Compound; Space group; System; Theory; Remark; Defect formation enthalpy ΔHf [eV]
V₂NbMoTe₈; Pmm2, #25; neutral vanadium self-interstitial, 24-atom supercell, referenced to the pure elements; r2SCAN; doubtful: it includes the strain energy of another functional's geometry; -0.15
Hf₅S₃Se₅Te₂; P3m1, #156; neutral Se self-interstitial (Seᵢ), 45-atom supercell, referenced to the pure elements; OFR2; doubtful: it includes the strain energy of another functional's geometry; 1.50